First-principles data

At the r2SCAN+rVV10 level, CaFe2O4-type BaDy₂S₄ (remark: 4f levels left out) shows an energy above the convex hull of 0.0 meV atom⁻¹ and a D_calc of 5.52 g/cm³. Experimentally, it has a density of 5.48 g/cm³ (CaFe2O4 type, X-ray density).
According to r2SCAN+rVV10, Ag₂BaSSe₃Sn (P1) has an energy above the convex hull of 4 meV atom⁻¹, a cohesive energy per atom of 3.78 eV/atom, a D_calc of 5.69 g/cm³ and a formation energy with SOC of -0.875 eV/atom.